{"compound": "CaMgNiGa2", "space_group": "#123", "system": "under an applied pressure of 1.5 GPa", "method": "GGA-PBEsol", "N(E) within ~0.2 eV of E_F [states/eV per atom]": 0.498}
{"compound": "Mo2ReS4Se2", "space_group": "#8", "method": "LDA", "remark": "doubtful: it includes the strain energy of another functional's geometry", "E_f [eV atom⁻¹]": -0.79}
{"compound": "In", "space_group": "#166", "method": "LDA", "N(E) within ~0.4 eV of E_F [states/eV per atom]": 0.461}
{"compound": "Co4Pd3Ru", "space_group": "#71", "method": "r²SCAN", "near-E_F spin polarization [%]": -58.43, "maximum atom-resolved spin moment [μ_B]": 2.087}
{"compound": "Xe", "space_group": "P63/mmc", "system": "at 4.5 GPa", "method": "HSE06+D3", "ΔV/V [%]": -41.97}
{"compound": "TaNbAgCo3", "space_group": "R3m", "method": "r²SCAN", "remark": "doubtful: the cells may be in different spin or electronic states, so their differences needn't come from the stated change", "N(E) within ~0.2 eV of E_F [states/eV per atom]": 1.078}
{"compound": "Y4Al5Zn", "space_group": "#38", "system": "-0.5% uniaxial deformation along [100]", "method": "r²SCAN", "lattice parameter a [Å]": 4.451, "lattice constant b [Å]": 3.683, "unit cell dimension c [Å]": 27.18, "density ρ [g/cm3]": 4.144, "mean nearest-neighbour (NN) spacing [Å]": 2.796, "shortest Al–neighbor distance in the first coordination shell [Å]": 2.535}
{"compound": "BaTaRhO6", "space_group": "#149", "method": "SCAN+rVV10", "calculated bandgap [eV]": 0.00}
{"compound": "Y2Ag", "space_group": "P-62m", "system": "at 4 GPa", "method": "WC", "N(E) within ~0.2 eV of E_F [states/eV per atom]": 0.753}
{"compound": "TiNi6Al", "space_group": "Pmm2", "method": "HSE06", "remark": "doubtful: it includes the strain energy of another functional's geometry", "E_f [eV atom⁻¹]": -0.35}
{"compound": "MgHg2ZnTe4", "space_group": "#115", "system": "+0.5% uniaxial deformation along [001]", "method": "GGA-PBEsol", "cell volume per atom [Å3/atom]": 32.5}
{"compound": "LaAgAsF", "space_group": "#129", "method": "GGA-PBEsol", "cell volume per atom [Å3/atom]": 18.5}
{"compound": "Ga2TeSe4", "space_group": "I4/m", "system": "+1% uniaxial strain along [001]", "method": "AM05", "calculated direct gap E_g,dir [eV]": 1.784}
{"compound": "ZrMnTe4", "space_group": "#164", "system": "constrained to the TiMnTe4 lattice", "method": "MGGAC", "net magnetization [μB/atom]": 0.50}
{"compound": "Hf3MnCo2", "space_group": "#164", "method": "PET-OMat-S (machine-learned potential)", "remark": "without LO-TO splitting", "highest Γ-point phonon frequency [cm-1]": 230}
{"compound": "CsHgTlCl6", "space_group": "#149", "method": "GGA-PBEsol", "lowest zone-centre optic mode frequency (negative when imaginary) [cm-1]": 31.27}
{"compound": "AlNbF8", "space_group": "Amm2", "method": "r²SCAN+D3(BJ)", "calculated bandgap [eV]": 4.81}
{"compound": "Y2CoPd3", "space_group": "#166", "method": "MACE-MPA-0 (machine-learned potential)", "lowest zone-centre optic mode frequency (negative when imaginary) [cm-1]": 51.38}
{"compound": "ZrV2C", "space_group": "#63", "method": "PET-OMat-S (machine-learned potential)", "compression modulus [GPa]": 192}
{"compound": "UAs2", "space_group": "#62", "method": "HSE06", "N(E) within ~0.4 eV of E_F [states/eV per atom]": 0.125, "near-E_F spin polarization [%]": 36.75, "maximum atom-resolved spin moment [μ_B]": 1.896, "observed": "UAs2 (P4/nmm): ordered moment 1.6 μB (for U, 4.2 K)"}
{"compound": "Y2Sc2Ge2N", "space_group": "#139", "method": "LDA", "N(E) within ~0.2 eV of E_F [states/eV per atom]": 0.821}
{"compound": "Sb2AsBi", "space_group": "#122", "method": "GGA-PBEsol", "calculated bandgap [eV]": 0.00}
{"compound": "Ge2Si2C", "space_group": "#44", "system": "ε_biax = -2.4% in the (100) plane", "method": "PET-OMat-S (machine-learned potential)", "elastic strain energy [meV/atom]": 12.71, "average in-plane stress (tensile positive) [GPa]": -4.911}
{"compound": "Hf3Pt", "space_group": "#63", "method": "GGA-PBEsol", "E_f [eV atom⁻¹]": -0.54}